Calculated properties

crystal, symmetry, system, functional, remark, result
RuCo4Ni, Amm2, "(110) facet, 5.3 Å thick", HSE06, -, work function 4.21 eV
ScPd2Ni, P4/mmm, -, HSE06, "doubtful: the cells may be in different spin or electronic states, so their differences needn't come from the stated change", density of states N(E) averaged over approximately EF ± 0.4 eV 0.409 states/eV per atom; spin polarization near EF -62.33 %; maximum site-projected spin moment 0.633 Bohr magnetons
Ca2HgI4, R-3m, "two-dimensional crystal, layer number N = 1", r2SCAN+rVV10, -, reciprocal of the direction-averaged inverse hole effective mass 3.205 mₑ
Y3PtAg2, P4/mmm, -, r2SCAN, -, density of states N(E) averaged over approximately EF ± 0.4 eV 0.641 states/eV per atom
Sc4FeRh3, I4/mmm, "neutral Rh vacancy (site 1 of 2), 32-atom cell, from the pure elements", HSE06, doubtful: it includes the strain energy of another functional's geometry, ΔEf 3.81 eV
Ge2Si10H3, -, sheet, LDA, -, theoretical minimum direct energy gap 1.037 eV
V2Mo3Cr4, P-3m1, "(10-10) surface, 3.6 Å film", HSEsol, -, theoretical Eg 0.00 eV
Hf3PtSe8, C2/m, "two-dimensional crystal, layer number N = 1", rVV10, -, ΔEf -0.91 eV/atom
Sc3BiSe4S2, P21/m, -, LDA, doubtful: it includes the strain energy of another functional's geometry, excess enthalpy over a mechanical mixture of P21/m Sc3BiS6 and P21/m Sc3BiSe6 9.100 meV atom⁻¹
BiSb3S6, P2_1/m, "zinc substituting for antimony (site 1 of 3), 1 in every 12 substituted", HSE06, -, theoretical largest Eg near the Fermi energy 1.421 eV; theoretical energy of the lowest unoccupied state relative to the highest occupied state 0.000 eV
YAg8Al4, C2/m, "Li substituting for Ag (12-fold site), 1 in 16", HSE06, -, substitution energy E_sub -0.17 eV
NiCuIn3, P3m1, -, r2SCAN, -, lattice constant a 4.463 Å; lattice parameter c 5.286 Å
Ti3Pd, Pm-3n, "copper substituting for palladium, 1 in every 8 substituted", HSE06, -, density of states N(E) averaged over approximately EF ± 0.4 eV 0.844 states/eV per atom
Ag3AsS4, I-42m, "(100) surface, 8.4 Å film", LDA, doubtful: it includes the strain energy of another functional's geometry, surface energy γ 0.53 J m-2
Ba4Ag2O, P2_1/m, "(100) facet, 14.6 Å thick", HSE06, -, density of states N(E) averaged over approximately EF ± 0.2 eV 0.598 states/eV per atom
RbNa2TaSe4, I-42m, "(100) facet, 15.1 Å thick", HSE06, -, theoretical minimum direct energy gap 2.816 eV